Computed values

We ran transition-state theory on HSE06-D3(BJ)//r2SCAN+rVV10 with a ωB97M-V cluster correction on the reaction N-H* + ZrCp(NMe2)3 → N-Zr(C5H5)(NMe2)2* + HNMe2 (first ligand exchange) on α-cristobalite SiO2(101) slab with 4.9 surface NH2 sites per nm² (1.63 nm² supercell) (remark: r2SCAN+rVV10 missed its lab check on barriers; the surface is metastable, as it has a lower form) and found that its base-10 log of the elementary-step rate constant, in s⁻¹, from the adsorbed initial state at 100 °C is 6.7, its base-10 log of the elementary-step rate constant, in s⁻¹, from the adsorbed initial state at 200 °C is 7.9, its base-10 log of the elementary-step rate constant, in s⁻¹, from the adsorbed initial state at 300 °C is 8.6 and its base-10 log of the elementary-step rate constant, in s⁻¹, from the adsorbed initial state at 400 °C is 9.2.

When a gallium atom occupying an aluminum lattice site neighboring a carbon atom occupying an aluminum lattice site in sapphire (aluminium oxide) (charge +2, spin 1/2, about C1 symmetry, nucleus: O with 3 Al at 1.86 to 2.02 Å, with the most spin) is calculated with hybrid DFT (HSE06), the ¹⁷O A_iso is -51.2 MHz, the anisotropic ¹⁷O hyperfine coupling constant b (A∥ = a + 2b) is -118 MHz, the ¹⁷O quadrupolar coupling constant CQ is -12.3 MHz, the asymmetry of the EFG tensor is 0.26, the site spin magnetisation (Voronoi-cell integration) is 0.758 electrons and the l = 0 projected spin population in the atom's PAW sphere is 0.012 electrons.

When nitrogen in an interstitial position neighboring a zirconium atom occupying a hafnium lattice site in monoclinic hafnium dioxide (charge 0, spin 1/2, about C1 symmetry, nucleus: O with 3 Hf at 2.15 to 2.24 Å and 1 Zr at 2.27 Å, 2.76 Å from the atom with the most spin) is calculated with DD-PBE0 on HSE06 geometries (remark: this charge is never the stable one), the ¹⁷O A_iso is -14.2 MHz, the anisotropic ¹⁷O hyperfine coupling constant b (A∥ = a + 2b) is -5.01 MHz, the ¹⁷O quadrupolar coupling constant CQ is -0.68 MHz and the site spin magnetisation (Voronoi-cell integration) is 0.030 electrons.

When the reaction O-H* + Ti(NMe2)4 → O-Ti(NMe2)3* + HNMe2 (first ligand exchange) on AlN(10-10), outermost Al atoms each bonded to one OH, outermost N atoms each bonded to one H (0.93 nm² surface cell) is calculated with ωB97M-V//r2SCAN+rVV10 (remark: not checked against measurements), the adsorption energy before reaction (negative if bound) is -1.05 eV.

We ran CCSD(T)//ωB97X-D3(BJ) on the gas-phase protolysis WO2Cl2 + (CH3)2NNH2 → WO2(CH3N(CH3)NH)Cl + HCl (remark: the same calculation in ωB97M-V missed its lab check on activation energies; its basis overbinds saddles with such heavy atoms, so the barrier is probably too low) and found that its ΔH‡(298 K) relative to separated reactants on the singlet surface is -0.1 kJ mol⁻¹.

We ran r2SCAN+rVV10//rev-vdW-DF2 on atomic F adsorbed on Al-terminated γ-TiAl(110) precovered with 21.2 F per nm² (surface cell area 1.37 nm²) (remark: the same calculation in rev-vdW-DF2 missed its lab check on clean surfaces; the surface itself rearranges; an adsorbed state may be short-lived; the layer has a lower arrangement that the search missed; may include a further rebuilding of the surface; the layer is metastable; the slab's lower magnetic state isn't used) and found that its adsorption energy ΔE_ads (exothermic negative) is -6.04 eV.

We ran PBEsol on r2SCAN geometries on chromium hopping between interstitial positions in MoC (molybdenum monocarbide) (space group P-6m2) (remark: not checked against measurements) and found that its Em in the (001) plane is 1.66 eV, its Em (3D), upper bound is 3.23 eV and its dissolution energy of Cr at the rate-limiting saddle point (reference: bulk chromium) is 7.94 eV.

When the Pd(111)/wz-Ga0.67Sc0.33N(0001)/Pd(111) heterostructure under short-circuit conditions (monodomain layer 8 cation planes thick, lower-fraction cation ordered into zigzag chains, abrupt junctions, fcc Pd strained to be commensurate with the layer, plane index rising toward the interface P points to) is calculated with r2SCAN+rVV10 (remark: not checked against measurements), the out-of-plane polar cation–anion displacement in cation layer 7 is 0.58 Å and the out-of-plane polar cation–anion displacement in cation layer 8 is 0.63 Å.

We ran LAK on r2SCAN geometries on an O atom (bonded to 2 Ga and 1 Zn; 3.03 Å from the defect) at interstitial H (charge +1; as a hydroxyl; nearest metals Ga at 2.3 Å, Zn at 2.4 Å, Ga at 2.5 Å, Ga at 2.5 Å and Zn at 2.6 Å) in amorphous Ga-Zn oxide (Ga:Zn = 2:1) (remark: such values missed their lab check; a learned potential made the glass) and found that its ¹⁷O quadrupole coupling C_Q (eQV_zz/h) is 5.07 MHz.

We ran transition-state theory with Eckart tunneling on PBE0-D3(BJ)//ωB97X-D3(BJ) on the formation of MoOBr4 and N2 from MoBr4 and N2O by gas-phase O-atom transfer (remark: the same calculation in ωB97M-V missed its lab check on rates; spin-contaminated; needs a change of spin, so may be far slower; a path in another spin may be far faster; a far lower saddle may exist) and found that its log10 k (k in cm³ molecule⁻¹ s⁻¹, 100 °C, singlet path, high-pressure limit) is -33.2, its log10 k (k in cm³ molecule⁻¹ s⁻¹, 200 °C, singlet path, high-pressure limit) is -29.0, its log10 k (k in cm³ molecule⁻¹ s⁻¹, 300 °C, singlet path, high-pressure limit) is -26.2 and its log10 k (k in cm³ molecule⁻¹ s⁻¹, 400 °C, singlet path, high-pressure limit) is -24.2.

We ran r2SCAN+rVV10 on polar orthorhombic (Pca21) HfO2 with Ti on 6.25% of the cation sites (in-plane lattice fixed to the polar phase's (001) plane at +2% biaxial strain, most stable orientation of this phase, one Hf30Ti2O64 special quasirandom structure) (remark: not checked against measurements) and found that its total energy relative to the ferroelectric orthorhombic (Pca2_1) film is -13.0 meV per formula unit.

When an antimony atom occupying a sulfur lattice site in galena (lead sulphide) (space group Fm-3m) is calculated with r2SCAN+rVV10, the QTAIM charge of the Sb atom with the defect in the -1 charge state is -0.77 e.

We ran rev-vdW-DF2 on an ordered monolayer of the thiol C4H10S (R-SH → RS* + H*, R = butyl, H* on a surface anion) on pristine GaN(10-10) (surface density 2.43 molecules per nm², 2 in each cell) (remark: this kind of calculation missed its lab check; such tilts were far too large) and found that its average tilt of the tails away from the perpendicular to the surface is 85 °.

We ran DFT (r2SCAN) on a gallium atom occupying a zirconium lattice site in monoclinic zirconium oxide (space group P21/c) (net magnetization 2 μB (q = +1), 1 μB (q = 0), metastable geometry for q = 0) (remark: the same atoms are lower as another defect; such energies were too low in their lab check) and found that its vertical emission energy for radiative electron capture at charge state +1 is 3.12 eV.

We ran B3LYP-D4/C-PCM on the first transition state in the aqueous cleavage of the Si-O bond of SiF3-OAl(OH)2(H2O) (a cluster model of a silicate of Al) by water (helped by H3PO4) (3 further explicit waters, etchant at 1 mol/L, associative path; at this point: Si-O forms and H transfer) and found that its d(Si–O) for the bond to the leaving group is 1.569 Å, its magnitude of the imaginary vibrational frequency is 196 cm-1, its d(Si–O) of the forming bond is 2.216 Å and its bond angle between the attacking and departing groups is 86 °.

When the reaction O(surface) + 2 HCl(g) → 2 Cl(surface) + H2O(g) on a-TiO2(001) (a = anatase), initially bare, with 3.1 O per nm² each replaced by 2 Cl (1.28 nm² surface cell) is calculated with rev-vdW-DF2//r2SCAN+rVV10 (remark: not checked against measurements; a rebuilt layer, which a real surface needn't reach; the starting surface has a lower form), the mean energy change of the reaction on going from 1.6 nm⁻² to this coverage is -0.83 eV.

We ran RPBE on r2SCAN geometries on one impact of a neutral 25 eV Ar atom on (0001) surface of β-Si3N4 bearing 6.0 F and 6.0 NH per nm² (θi = 0°, b = 0.15 Å from H at +0.7 Å and 0.52 Å from N at −0.2 Å relative to the top, T_slab = 0 K) (remark: not checked against measurements; the slab is thin for this impact; one trajectory, not a mean) and found that its total-energy difference, final state (relaxed slab, departed species at rest) minus initial state (undisturbed slab, free projectile) is 1.99 eV.

When hexagonal wurtzite Zn0.67Mg0.33O having Na on 8.33% of its cation sites and compensating vacancies on 4.17% of its O sites (zero stress, single Zn28Mg16Na4O46 SQS, monodomain state) is calculated with DFT (PBEsol) (remark: not checked against measurements), the piezoelectric coefficient e33 is 1.42 C/m², the piezoelectric coefficient e31 is -0.44 C/m², the piezoelectric coefficient e15 is -0.47 C/m² and the effective piezoelectric stress coefficient e31,f of a clamped film is -1.22 C/m².

We ran PBE0-D3(BJ)/SMD//B3LYP-D4 on the reaction of HF with In(OH)2(H2O)–PH2 (model compound for InP) that cleaves the In–P linkage in aqueous solution (1 further explicit water, [etchant] = 1 M, path with the metal binding the incoming group first) (remark: this method missed its lab check; includes the metal's uptake of water; the metal may hold too few waters) and found that its relative free energy of the product complex (PC) at 25 °C, with the sum of the isolated reactants set to zero is 22.2 kJ mol⁻¹.

We ran rev-vdW-DF2 on NH3 adsorbed on Al/Ni-terminated NiAl(110) precovered with 6.4 NH per nm² (0.94 nm² cell) (remark: the surface itself rearranges) and found that its adsorbate net charge from Bader charge analysis is -0.05 e, its work-function difference between the surface with and without the adsorbate is -0.90 eV and its top harmonic vibrational frequency of the adsorbed species is 3407 cm-1.

We ran PBEsol ΔSCF on r2SCAN geometries on a scandium atom occupying a silicon lattice site neighboring a chlorine atom occupying a carbon lattice site in 4H-carborundum (4H polytype, charge +2, on the C site with 4 Si at 1.89 Å and the Si site with 4 C at 1.88 to 1.89 Å, atom: Cl with 3 Si at 2.28 Å and 1 Sc at 2.49 Å, part of the defect) (remark: such values missed their lab check, which had only other elements) and found that its Cl 2p core-level binding energy shift relative to substitutional Cl on the C site in charge state +3 is -0.41 eV.

When the reaction AlH2(EtCp)* → AlH2* + (EtCp)* on Al-terminated Ni2Al3(10-11) is calculated with r2SCAN+rVV10//rev-vdW-DF2 (remark: the same calculation in rev-vdW-DF2 missed its lab check), the transition-state energy relative to the gas-phase reactant is -2.10 eV.

We ran PBEsol (partly with r2SCAN force constants) + T-matrix and Boltzmann transport on a sulfur atom occupying an oxygen lattice site in rutile tin(IV) oxide (space group P42/mnm) (charge state 0, defect concentration 1×10²⁰ cm⁻³, orientational average) (remark: the same calculation in r2SCAN missed its lab check) and found that its reduction in lattice thermal conductivity at room temperature is 23 % and its defect-induced thermal resistivity at room temperature is 7.6 m K/kW.

We ran HSE06 ΔSCF on a Hf atom (bonded to 5 O at 1.95 to 2.20 Å and 1 H at 2.02 Å; bonded to the added H; 0.8 Å into the amorphous HfO2 from the interface) at an O vacancy with added H (charge +1; 1.2 Å into the amorphous HfO2 from the interface) in a stack of amorphous HfO2 on an amorphous SiO2 substrate (remark: atoms' shifts narrowly missed their lab check; one small model of the interface; the frozen core made Hf's shifts 21% too large in test molecules) and found that its Hf 4f binding energy shift with respect to the same atom without the defect is 0.35 eV.

When the reaction [MoO(OH)3(H2O)] + C2H4O2 ⇌ [MoO(C2H3O2)(OH)2(H2O)2] in aqueous solution (ligand, in any protonation state: acetate) is calculated with ωB97M-V/SMD//B3LYP-D4 with 12 explicit outer waters (remark: not checked against measurements, and ωB97M-V/SMD's mean absolute error on binding constants is 2.5 log units), the log_10 K (25 °C) is 3.7 and the standard reaction Gibbs energy at 25 °C is -21.1 kJ mol⁻¹.

When the reaction Ru(PhEt)(chd)* → Ru(PhEt)* + chd* on Ru(10-15) precovered with 11.8 H per nm² (1.69 nm² cell, PhEt: ethylbenzene, chd: 1,3-cyclohexadiene) is calculated with harmonic transition-state theory on RPBE//rev-vdW-DF2 (remark: the barrier may be far too high, as the top wasn't joined to the reactant; any barrier to entering the layer is left out; no saddle, as the path falls straight to the products; may be too fast, as any rise to the separated fragments isn't counted), the log10 of the reactive sticking coefficient at 300 °C, neglecting site blocking by the layer is -8.7.

We ran rev-vdW-DF2 on the elementary step Mo(CH2CHCHCH2)3* → Mo(CH2CHCHCH2)2(CH2CHCCH2)* + H* on CH2CHCHCH2-covered Mo(110) with 1.7 preadsorbed CH2CHCHCH2 per nm² (surface cell area 1.75 nm²) (remark: this method missed its lab check on clean surfaces' barriers; the clean surface was searched harder than the layer) and found that its change in transition-state energy from the clean surface, with both energies relative to the gas is 2.57 eV.

When Sn on Ga's site with added H near the interface of amorphous HfO2 on amorphous InGa3Zn2O8 (1.2 Å into the amorphous InGa3Zn2O8 from interface 1) is calculated with TASK (remark: one site in one model; shallow levels aren't counted; includes a wider rearrangement of the stack), the stable charge q between the valence and conduction band edges of a-InGa3Zn2O8 is 2 e.

When SiH3Cl adsorbed at 4.0 N(CH3)2 nm⁻² precoverage on the Si-terminated tetragonal WSi2(112) surface (surface cell area 1.24 nm²) is calculated with optB88-vdW//rev-vdW-DF2 (remark: the same calculation in rev-vdW-DF2 missed its lab check on clean surfaces), the adsorption energy ΔE_ads (exothermic negative) is -0.42 eV and the ΔE_ads relative to the clean surface (positive = weaker adsorption) is -0.02 eV.

We ran DFT (r2SCAN) on an O atom (bonded to 2 Ga and 2 Zn; to 2 Ga and 1 Zn without the defect; 3.23 Å from the defect) at an O vacancy holding two H (charge 0; as two H on metals; the missing O was bonded to 1 Ga and 3 Zn; nearest metals Zn at 1.7 Å, Zn at 2.0 Å, Ga at 2.3 Å, Zn at 2.9 Å and Ga at 3.2 Å) in amorphous In-Ga-Zn-O (In:Ga:Zn = 1:3:2) (remark: such values missed their lab check; a learned potential made the glass) and found that its ¹⁷O quadrupole coupling C_Q (eQV_zz/h) is 3.67 MHz and its asymmetry ηQ of the quadrupole coupling tensor is 0.73.

We ran DFT (r2SCAN) on R3m InGaZnO4 with 11.1% of the Zn atoms replaced by Sb (1.4×10²¹ cm⁻³) (Ga and Zn ordered into separate layers, periodic C1h impurity centers in the neutral charge state, lattice vectors from r2SCAN before doping, SOC off) (remark: not checked against measurements; another form is close in energy, and other methods may prefer it; one dopant per cell can't show mixed charge states) and found that its free-electron count per dopant is 1.

When Sb on Se's site in MgZn3Se4 (space group P-43m) (an ordered alloy) is calculated with DFT (r2SCAN) (remark: this charge state isn't settled), the QTAIM charge of the Sb atom with the defect in the +1 charge state is -0.33 e.